{"compound": "Cr2NbAs12", "space_group": "C2/c", "method": "DFT (PBE)", "largest spin moment on one atom [μB]": 1.540}
{"compound": "PtS2", "space_group": "P-3m1", "system": "(0001) biaxial strain, ε_∥ = +2%, ε_⊥ = 0", "method": "PBE+D3(BJ)", "mean distance to the nearest neighbour [Å]": 2.412, "shortest distance from Pt to its first shell of neighbours [Å]": 2.412, "longest distance from Pt to its first shell of neighbours [Å]": 2.412}
{"compound": "TiSi3O8", "space_group": "C2/m", "system": "+2.25% (010) biaxial strain", "method": "SevenNet-0+D3(BJ) (machine-learned potential)", "volume [Å³ per atom]": 8.8}
{"compound": "ordered Mg0.25Zn0.75Se", "space_group": "P3m1", "system": "+4.5% (0001) biaxial strain", "method": "PBEsol+D3(BJ)", "volume [Å³ per atom]": 24.4}
{"compound": "SnPtS4", "space_group": "P2/m", "system": "+2% biaxial strain in the (001) plane, other dimensions held", "method": "PBE+D3(BJ)", "electron effective mass [electron masses]": 0.51}
{"compound": "In4MgP4O", "space_group": "P-43m", "method": "DFT (PBEsol)", "density of states within about 0.2 eV of the Fermi level [states/eV per atom]": 0.592}
{"compound": "W2TaN3", "space_group": "P-3m1", "system": "under 9 GPa", "method": "SCAN", "density of states within about 0.2 eV of the Fermi level [states/eV per atom]": 0.452}
{"compound": "SnPbGe2", "space_group": "R3m", "method": "SevenNet-l3i5 (machine-learned potential)", "lowest optical phonon at the zone centre (negative if imaginary) [cm⁻¹]": 32.17}
{"compound": "Cd2SeTe", "space_group": "P-4m2", "method": "r2SCAN meta-GGA", "density [g/cm³]": 5.601, "mean distance to the nearest neighbour [Å]": 2.718, "lattice constant a [Å]": 4.498, "lattice constant c [Å]": 6.323, "shortest distance from Cd to another atom [Å]": 2.686}
{"compound": "ordered Ge0.75Si1.25C", "space_group": "Pm", "method": "DFT (PBE)", "formation energy [eV per atom]": 0.54}
{"compound": "HgF", "space_group": "I4/mmm", "method": "r2SCAN+D3(BJ)", "formation energy [eV per atom]": -1.35, "measured": "formation enthalpy = -485 kJ/mol for Hg2F2 (298 K)"}
{"compound": "trigonal YOF", "system": "+2.4% (0001) biaxial strain", "method": "DFT (PBEsol)", "lattice constant a [Å]": 3.851, "lattice constant c [Å]": 18.33, "density [g/cm³]": 5.244, "mean distance to the nearest neighbour [Å]": 2.269, "shortest distance from F to its first shell of neighbours [Å]": 2.371, "longest distance from F to its first shell of neighbours [Å]": 2.694, "measured": "unstrained YOF (rhombohedral, R-3m): a = 3.797, c = 18.89 Å (hexagonal axes, stoichiometric), density = 5.23 g/cm³ (powder, X-ray density, X-ray diffraction)"}
{"compound": "FeVC", "space_group": "P3m1", "system": "under 4 GPa", "method": "DFT (PBEsol)", "lattice constant a [Å]": 2.846, "lattice constant c [Å]": 4.124, "density [g/cm³]": 6.817, "mean distance to the nearest neighbour [Å]": 1.920, "shortest distance from V to its first shell of neighbours [Å]": 1.991, "longest distance from V to its first shell of neighbours [Å]": 1.991}
{"compound": "ordered Mg0.25Hg0.25Zn0.5O", "space_group": "Pm", "method": "RPBE", "volume [Å³ per atom]": 14.0}
{"compound": "Si2GeSn", "space_group": "Pmm2", "system": "+4.5% shear strain between [100] and [001]", "method": "PBE0", "calculated band gap [eV]": 1.02}
{"compound": "Bi2AlPbLi", "space_group": "Pmmm", "system": "+2.4% (001) biaxial strain", "method": "DFT-LDA", "remark": "doubtful: the k-mesh, or the interpolation on it, may be too coarse", "density of states within about 0.2 eV of the Fermi level [states/eV per atom]": 0.565}